Ag3CuRu2 (Amm2, No. 38), (001)-plane biaxial strain: -1.5%
functional: PBEsol+DMFT
calculated bandgap energy: 0.00 eV

BaGa4O7 (Pmn2_1, No. 31)
functional: PBE0
calculated bandgap energy: 5.26 eV

L12 CrPd3 (Pm-3m), -0.8% biaxial strain in the (001) plane
functional: DFT-r2SCAN
calculated bandgap energy: 0.00 eV

BaBi2HfO6 (R3, No. 146)
functional: DFT (LDA)
calculated bandgap energy: 2.93 eV